ordered TiGa0.5Al0.5 in P4/mmm, no. 123, under biaxial strain of +2.25% in the (001) plane | PBE | lowest optical-branch frequency at the BZ center (negative for an imaginary mode) 152.0 cm⁻¹
rutile SnO2 in P42/mnm, no. 136, under biaxial strain of +0.8% in the (001) plane | MACE-MPA-0 (machine-learned potential) | lowest optical-branch frequency at the BZ center (negative for an imaginary mode) 119.3 cm⁻¹
BiSb in R3m, no. 160 | PET-OMat-S (machine-learned potential) | lowest optical-branch frequency at the BZ center (negative for an imaginary mode) 98.84 cm⁻¹
MoRuNb in P3m1, no. 156 | MACE-MPA-0 (machine-learned potential) | lowest optical-branch frequency at the BZ center (negative for an imaginary mode) 93.09 cm⁻¹
cubic Ag2O in Pn-3m, +2.4% shear strain between [001] and [110] | PBEsol | lowest optical-branch frequency at the BZ center (negative for an imaginary mode) 41.96 cm⁻¹
ordered In0.5Al0.5Sb in R3m, no. 160, +4.5% [11-20]/[0001] shear strain | PET-OMat-S (machine-learned potential) | lowest optical-branch frequency at the BZ center (negative for an imaginary mode) 35.92 cm⁻¹
NaZnP in P4/nmm, +1.5% uniaxial strain along [001] | PBEsol | lowest optical-branch frequency at the BZ center (negative for an imaginary mode) 109.9 cm⁻¹
Al4P3As in Amm2 | GFN1-xTB (tight binding) | lowest optical-branch frequency at the BZ center (negative for an imaginary mode) 68.58 cm⁻¹
GaAlSb2 in P3m1 | PBE | lowest optical-branch frequency at the BZ center (negative for an imaginary mode) 42.61 cm⁻¹
ordered Sn0.5Ge0.5O2 in Cmmm, no. 65, +3% uniaxial strain parallel to [001] | PET-MAD-S 1.6 (machine-learned potential) | lowest optical-branch frequency at the BZ center (negative for an imaginary mode) 147.4 cm⁻¹
MoSTe, isolated sheet, +1.5% in-plane biaxial strain | LDA | lowest optical-branch frequency at the BZ center (negative for an imaginary mode) 162.9 cm⁻¹
TaLaBa2O6 in R-3, no. 148, under biaxial strain of +4.5% in the (0001) plane | PBE | lowest optical-branch frequency at the BZ center (negative for an imaginary mode) 63.45 cm⁻¹
marcasite-type OsP2 in Pnnm, no. 58, -0.8% uniaxial strain parallel to [010] | PBE | lowest optical-branch frequency at the BZ center (negative for an imaginary mode) 152.4 cm⁻¹
MoCr2ZrN4 in P3m1, no. 156 | PET-OMat-S (machine-learned potential) (remark: not the ground state) | lowest optical-branch frequency at the BZ center (negative for an imaginary mode) 127.1 cm⁻¹
MoS2, isolated sheet | GFN1-xTB (tight binding) | lowest optical-branch frequency at the BZ center (negative for an imaginary mode) 241.9 cm⁻¹
ordered W0.5Mo0.5O3 in Pmma, no. 51 | PET-OMat-S (machine-learned potential) | lowest optical-branch frequency at the BZ center (negative for an imaginary mode) -280.5 cm⁻¹
hexagonal CdSe | PBEsol | lowest optical-branch frequency at the BZ center (negative for an imaginary mode) 33.04 cm⁻¹
PbFCl in P4/nmm, no. 129, constrained to the BaFCl lattice | PBE | lowest optical-branch frequency at the BZ center (negative for an imaginary mode) -53.64 cm⁻¹
greenockite (CdS), +6.75% [11-20]/[0001] shear strain | PBE+D3(BJ) | lowest optical-branch frequency at the BZ center (negative for an imaginary mode) 38.04 cm⁻¹
Zn4RbAs3 in P4/mmm, no. 123, under biaxial strain of +0.75% in the (001) plane | PET-OMat-S (machine-learned potential) | lowest optical-branch frequency at the BZ center (negative for an imaginary mode) 40.00 cm⁻¹
WO2, isolated sheet | PBEsol | lowest optical-branch frequency at the BZ center (negative for an imaginary mode) 490.4 cm⁻¹
LiI in P63mc, no. 186 | r2SCAN | lowest optical-branch frequency at the BZ center (negative for an imaginary mode) 31.82 cm⁻¹
Bi, isolated sheet | LDA | lowest optical-branch frequency at the BZ center (negative for an imaginary mode) 118.5 cm⁻¹
Al4As3Sb in Pmm2 | PBEsol | lowest optical-branch frequency at the BZ center (negative for an imaginary mode) 64.22 cm⁻¹
HfZrSr2O6 in Pmm2, no. 25 | SevenNet-0+D3(BJ) (machine-learned potential) | lowest optical-branch frequency at the BZ center (negative for an imaginary mode) 43.94 cm⁻¹
hcp Cu, under biaxial strain of +2.4% in the (11-20) plane | PBEsol | lowest optical-branch frequency at the BZ center (negative for an imaginary mode) 89.61 cm⁻¹
CdAgMg2 in Fm-3m, no. 225, pressure: 4 GPa | WC | lowest optical-branch frequency at the BZ center (negative for an imaginary mode) 98.66 cm⁻¹
Pd2Si in Fm-3m, no. 225 | LAK | lowest optical-branch frequency at the BZ center (negative for an imaginary mode) 176.0 cm⁻¹
FeMnBi2O6 in P4/mmm, no. 123 | CHGNet 0.3.0 (machine-learned potential) | lowest optical-branch frequency at the BZ center (negative for an imaginary mode) -241.6 cm⁻¹
trigonal BaSi2 in P-3m1, -4.5% biaxial strain in the (0001) plane, other dimensions held | revPBE | lowest optical-branch frequency at the BZ center (negative for an imaginary mode) 143.2 cm⁻¹
ZnBaF2Cl2 in R-3m, no. 166 | PET-MAD-S 1.6+D3(BJ) (machine-learned potential) | lowest optical-branch frequency at the BZ center (negative for an imaginary mode) -176.0 cm⁻¹
Pb3La5C in P63/mcm, no. 193 | r2SCAN | lowest optical-branch frequency at the BZ center (negative for an imaginary mode) -28.59 cm⁻¹